Calculated properties

compound & system & theory & remark & solute segregation energy to the lowest-energy site from a substitutional site in bulk Ir (negative if bound) [eV] \\
\hline
sigma-5 (210)[001] symmetric tilt grain boundary in fcc Ir with Ag impurity & one solute atom per 0.83 nm² & PBEsol & the same calculation in r2SCAN missed its lab check & -0.98 \\